Compound & Space group & System & Method & Remark & Result \\
\hline
rhombohedral Ba2SeS & No. 166 & K substituting for Ba (K_Ba) & r2SCAN+rVV10 with HSE06 band edges & further charges may be stable & number of singly occupied orbitals in the 0 charge state 1; number of singly occupied orbitals in the -1 charge state 0.00 \\
orthorhombic Mg5Rb2As4 & No. 63 & Rb vacancy (V_Rb) & r2SCAN+rVV10 with HSE06 band edges & further charges may be stable & number of singly occupied orbitals in the 0 charge state 1; number of singly occupied orbitals in the -1 charge state 0.00 \\
KSc2F7 & Cmmm & K vacancy & r2SCAN with HSE06 band edges & further charges may be stable & number of singly occupied orbitals in the 0 charge state 1; number of singly occupied orbitals in the -1 charge state 0.00 \\
Sr2ZnWO6 & P21/c & N on O's site, site 4e at 0.27 0.72 0.03 & r2SCAN with HSE06 band edges & The perfect crystal gains by a distortion that a defect or a carrier set off in another calculation, so it is probably unstable at 0 K, and these numbers are for the undistorted form & number of singly occupied orbitals in the +3 charge state 0.00; number of singly occupied orbitals in the +2 charge state 1; number of singly occupied orbitals in the +1 charge state 0.00; number of singly occupied orbitals in the -1 charge state 0.00 \\
monoclinic Ag3P11 & No. 8 & Se substituting for P (Se_P), on the 2a site, fractional coordinates 0.81, 0, 0.04 & r2SCAN with HSE06 band edges & - & number of singly occupied orbitals in the +1 charge state 0.00; number of singly occupied orbitals in the 0 charge state 1; number of singly occupied orbitals in the -1 charge state 0.00 \\
orthorhombic InBiBa2S5 & No. 36 & Pb substituting for Bi (Pb_Bi) & r2SCAN+rVV10 with HSE06 band edges & - & number of singly occupied orbitals in the +1 charge state 0.00; number of singly occupied orbitals in the 0 charge state 1; number of singly occupied orbitals in the -1 charge state 0.00 \\
sulvanite-type copper vanadium telluride & - & Si substituting for vanadium (Si_V) & r2SCAN+rVV10 with HSE06 band edges & - & number of singly occupied orbitals in the 0 charge state 1; number of singly occupied orbitals in the -1 charge state 0.00 \\
K2NiF4-type calcium orthogermanate & No. 139 & Al substituting for Ge (Al_Ge) & r2SCAN with HSE06 band edges & further charges may be stable & number of singly occupied orbitals in the 0 charge state 1; number of singly occupied orbitals in the -1 charge state 0.00 \\
cubic barium aluminum niobate & No. 225 & interstitial O (O_i) & r2SCAN with HSE06 band edges & - & number of singly occupied orbitals in the +2 charge state 0.00; number of singly occupied orbitals in the +1 charge state 1; number of singly occupied orbitals in the 0 charge state 0.00; number of singly occupied orbitals in the -1 charge state 1; number of singly occupied orbitals in the -2 charge state 0.00 \\
M-type terbium tantalate & - & interstitial O (O_i) & r2SCAN with HSE06 band edges & - & number of singly occupied orbitals in the +2 charge state 0.00; number of singly occupied orbitals in the +1 charge state 1; number of singly occupied orbitals in the 0 charge state 0.00; number of singly occupied orbitals in the -2 charge state 0.00 \\
moganite (SiO2) & C2/c & S on O's site, site 8f at 0.11 0.16 0.93 & r2SCAN with HSE06 band edges & further charges may be stable & number of singly occupied orbitals in the +1 charge state 1; number of singly occupied orbitals in the 0 charge state 0.00 \\
tetragonal BiAg3O3 & No. 80 & N substituting for O (N_O), 8b site (0.04, 0.91, 0.66) & r2SCAN with HSE06 band edges & - & number of singly occupied orbitals in the 0 charge state 1; number of singly occupied orbitals in the -1 charge state 0.00 \\